{"formula": "WMoC", "sg": "Pna21", "xc": "optB88-vdW", "DOS near E_F (about ±0.4 eV) [states/eV per atom]": 0.533}
{"formula": "Nb2AsP", "sg": "Imm2", "case": "Ge substituting for As, 20% Ge", "xc": "DFT (PBEsol)", "remark": "doubtful", "DOS near E_F (about ±0.4 eV) [states/eV per atom]": 0.344}
{"formula": "niobium tungsten molybdenum sulfide (NbWMo2S8)", "sg": "#156", "case": "point defect Sb_Mo (site 2 of 2), 1 of 6 replaced", "xc": "DFT-LDA", "DOS near E_F (about ±0.4 eV) [states/eV per atom]": 0.271}
{"formula": "intermetallic CoIr3Ga12", "sg": "#38", "xc": "revPBE", "DOS near E_F (about ±0.4 eV) [states/eV per atom]": 0.351, "energy of mixing ΔE_mix (reference states: IrGa3 and CoGa3, both in space group P42/mnm) [meV atom⁻¹]": -3.898}
{"formula": "W2Mo2Se3Te5", "sg": "Pm", "case": "Sb substituting for Te (site 3 of 5), 20% Sb", "xc": "optB88-vdW", "DOS near E_F (about ±0.4 eV) [states/eV per atom]": 0.397}
{"formula": "Sc2PBr3", "sg": "#123", "case": "point defect P_Br^{0} (2-fold site), supercell size: 24 atoms", "xc": "DFT-LDA", "DOS near E_F (about ±0.4 eV) [states/eV per atom]": 0.329}
{"formula": "beta-LiPb", "sg": "#221", "case": "point defect V_Li^{0}, supercell size: 32 atoms", "xc": "PBE+D3(BJ)", "DOS near E_F (about ±0.4 eV) [states/eV per atom]": 0.352}
{"formula": "tantalum titanium carbide (Ta3TiC4)", "sg": "#123", "case": "point defect Zr_Ti, 1 of 4 replaced", "xc": "DFT (PBEsol)", "DOS near E_F (about ±0.4 eV) [states/eV per atom]": 0.299}
{"formula": "Sr2HfRuO6", "sg": "I4/m", "xc": "DFT (PBE)", "DOS near E_F (about ±0.4 eV) [states/eV per atom]": 0.280, "spin polarization near the Fermi level [%]": -69.13, "maximum spin magnetic moment on a single atom [Bohr magnetons]": 1.393}
{"formula": "AlIn2GaN2As2", "sg": "P2", "xc": "RPBE", "remark": "doubtful", "DOS near E_F (about ±0.4 eV) [states/eV per atom]": 0.146}
{"formula": "intermetallic Ca4InBi", "sg": "#99", "case": "point defect Hf_Ca (next to 1 Bi, 8 Ca and 4 In), 1 of 16 replaced", "xc": "rSCAN", "remark": "doubtful", "DOS near E_F (about ±0.4 eV) [states/eV per atom]": 0.732}
{"formula": "rutile IrO2", "xc": "PW91", "DOS near E_F (about ±0.4 eV) [states/eV per atom]": 0.469}